β-Si3N4(0001) slab terminated by 6.0 OH and 6.0 NH per square nanometer of surface, Zn atom (in C2H5Zn; bonded to C, and to O of the surface) of the adsorbed product of the step O-H* + ZnEt2 → O-ZnEt* + C2H6, areal coverage of 0.67 per square nanometer
functional: HSE06 ΔSCF on r2SCAN+rVV10 geometries
remark: its lab check passed, but had no case like this; the surface is metastable, as it has a lower form; its calibration, in a metal, may not carry over; the product may have lower forms
core-level Zn 2p3/2 binding energy (from the vacuum level of the adsorbate-free surface, calibrated to one measured line): 1028.59 eV

gaseous SrI2, name: strontium diiodide
functional: binary-encounter-Bethe (BEB) theory on Hartree-Fock orbitals with an ωB97M-V threshold
remark: this method missed its lab check
peak total electron-impact ionization cross section: 15.8 Å²

GaF3(01-12) plus one GaF3 unit, reaction Ga(HCOO)2* + F* → GaF(HCOO)2(g) at the added Ga atom (originally bonded to 6 F), 2.01 nm² supercell
functional: HSE06-D3(BJ)//r2SCAN+rVV10
remark: not checked against measurements; a state may be metastable
desorption energy of the etch product: 3.21 eV

amorphous ternary oxide containing indium and gallium in a mole ratio of 1 to 5, O atom (bonded to 2 Ga; to 1 In and 2 Ga without the defect; 1.42 Å from the defect) at an O vacancy (charge +2; the missing O was bonded to 3 Ga; nearest metals Ga at 1.9 Å, Ga at 2.2 Å, Ga at 2.8 Å, Ga at 3.0 Å and Ga at 3.3 Å)
functional: LAK on r2SCAN geometries
remark: such values missed their lab check; a learned potential made the glass; includes a lasting rearrangement of the glass
quadrupole coupling C_Q of ¹⁷O: 4.04 MHz

amorphous ternary oxide containing gallium and zinc in a mole ratio of 1 to 2, O atom (neighbours Zn at 1.93 Å (which has 4 O), Zn at 1.95 Å (4 O), Zn at 2.00 Å (4 O), Zn at 2.13 Å (4 O)), defect-free quenched configuration #1, spectral broadening 1 eV, measured ZnO peak used as the energy calibration standard
functional: r2SCAN with half a core hole
remark: such values missed their lab check; a learned potential made the glass
onset of the O K-edge absorption (where the cross-section reaches 0.25 Mb): 531.92 eV
centroid of the O K-edge absorption (over 528 to 548 eV): 538.65 eV
peak energy of the O K-edge absorption (1st of 3 peaks): 535.2 eV
peak energy of the O K-edge absorption (2nd of 3 peaks): 537.0 eV
peak energy of the O K-edge absorption (3rd of 3 peaks): 542.0 eV

hydroxylated m-ZrO2(-111) with 4.5 bridging OH/nm², band of the bend of OH bonded to Hf and Zr (mixed with the Hf-O stretch of OH bonded to Hf and Zr; the lower in wavenumber of 2 such; one mode per cell) at the reacting site after the step O-H* + HfCl4 → O-HfCl3* + HCl, 1.3 nm² surface cell
functional: rev-vdW-DF2
remark: not checked against measurements; the product may have lower forms
infrared intensity (per cell, field normal to the surface): 8.5 km/mol

the reaction Si2H6* → SiH3SiH2* + H* on Si-terminated tetragonal MoSi2(112) precovered with 2.4 (CH3)3CN per nm², 1.65 nm² cell
functional: rev-vdW-DF2
remark: this method missed its lab check on clean surfaces' barriers; the clean surface's cell may differ in width; it binds differently on the clean surface
energy of the transition state less that on the clean surface, both relative to the gas: 0.40 eV

SiO2 (amorphous, dried, strained and exposed Si, free OH: 1.4/nm²), surface Si atom (bonded to 4 O, and to C of the adsorbate; 1.4 Å below the adsorbate-free surface's top heavy atom) beside intact adsorbed (benzene)(1,3-cyclohexadiene)ruthenium, areal coverage of 0.69 per square nanometer
functional: HSE06 ΔSCF on r2SCAN+rVV10 geometries
remark: its lab check passed, but had no case like this; one small patch, and a learned potential made the glass; the surface is metastable, as it has a lower form
core-level Si 2p3/2 binding energy (from the vacuum level of the adsorbate-free surface, calibrated to one measured line): 108.32 eV
core-level Si 2p3/2 binding-energy shift (relative to the substrate's own line): -0.53 eV

a-InGaZnO (In:Ga:Zn = 1:4:1), In atom (bonded to 6 O; 3.91 Å from the defect) at an O vacancy holding two H (charge 0; as two H on metals; the missing O was bonded to 2 Ga and 1 Zn; nearest metals Ga at 1.8 Å, Ga at 2.4 Å, Zn at 2.6 Å, Ga at 3.0 Å and Ga at 3.6 Å)
functional: HSE06 on r2SCAN geometries
remark: such values missed their lab check, which had only other elements; a learned potential made the glass; includes a lasting rearrangement of the glass
quadrupole coupling C_Q of ¹¹⁵In: 232 MHz

aminated monoclinic HfO2(001), with 3.8 bridging NH2 and 3.8 bridging OH per nm², band of the O-H stretch of hydrogen-bonded OH bonded to two Hf (one mode per cell) at the reacting site before the step N-H* + SiMe3(NMe2) → N-SiMe3* + HNMe2, 1.1 nm² cell
functional: GGA-PBEsol
mean length of the stretching bonds: 1.020 Å

O/Cu(111) at a coverage of 13.7 atoms/nm², recoil ejection of Cu from the surface, kick along the outward normal to Cu, 4 Cu-Cu and 2 Cu-O bonds to the surface, 0.93 Å below the highest atom, 0.66 nm² cell at 0 K
functional: r2SCAN molecular dynamics
remark: this method missed its lab check on differences between elements' cohesive energies; it probably has to squeeze past another atom; from the kinematics of one elastic head-on hit from behind, so not a sputtering threshold
minimum He ion energy to give the threshold recoil: 34.8 eV
minimum Ne ion energy to give the threshold recoil: 10.6 eV
minimum Ar ion energy to give the threshold recoil: 8.19 eV
minimum Kr ion energy to give the threshold recoil: 7.92 eV
minimum Xe ion energy to give the threshold recoil: 8.83 eV
minimum electron energy to give the threshold recoil: 190 keV

amorphous ternary oxide containing indium and zinc in a mole ratio of 5 to 1, O atom (bonded to 2 In and 1 Zn at 1.98 to 2.15 Å), pristine structure from quench run 3
functional: r²SCAN
remark: such values missed their lab check; a learned potential made the glass
quadrupole coupling C_Q of ¹⁷O: 2.77 MHz
field-gradient asymmetry η: 0.39

bare diamond(100), with symmetric dimers (2×1), Al atom (in CH2AlCl; bonded to C and Cl, and to C of the surface) of reacted AlMe2Cl (split into CH2AlCl (on C), CH3 (on C) and H (on C)), coverage 0.99 per nm²
functional: r2SCAN ΔSCF on r2SCAN+rVV10 geometries
remark: its lab check passed, but had no case like this; its calibration, in a metal, may not carry over; other products may be lower
core-level Al 2p3/2 binding energy (from the vacuum level of the adsorbate-free surface, calibrated to one measured line): 79.82 eV

amorphous Ga-Zn oxide (Ga:Zn = 2:1), O atom (bonded to 3 Ga at 1.79 to 2.02 Å), defect-free, quenched sample 6
functional: r²SCAN
remark: such values missed their lab check; a learned potential made the glass
quadrupole coupling C_Q of ¹⁷O: 5.20 MHz
field-gradient asymmetry η: 0.66

V at the Rh(111)/α-Al2O3(0001) coincidence interface with Al-terminated α-Al2O3, solute coverage 1 atom per 0.75 nm², 3:1 coincidence cell, 30° rotation, Al2O3 strained -2.2% and -2.2%
functional: GGA-PBEsol
remark: the same calculation in r2SCAN missed its lab check; an idealized interface, with no sites tried inside the Al2O3; the cell's two interfaces act on each other across the thin layer
Rice-Wang change in the work of separation per solute atom (negative if embrittling) (solute on the Rh fracture surface): -0.02 eV

clean AlAs(001)-c(4×4)β, reaction GaCl(g) → GaCl* (adsorption of a growth species), 1.28 nm² cell
functional: r2SCAN+rVV10
remark: a bond of the slab itself opens; its k-points omit Γ, so the gap may be too wide
highest occupied level of the slab (before adsorption, relative to vacuum): -5.33 eV
lowest unoccupied level of the slab (before adsorption, relative to vacuum): -4.16 eV
highest occupied level of the slab (with the molecule adsorbed, relative to vacuum): -5.43 eV
lowest unoccupied level of the slab (with the molecule adsorbed, relative to vacuum): -4.65 eV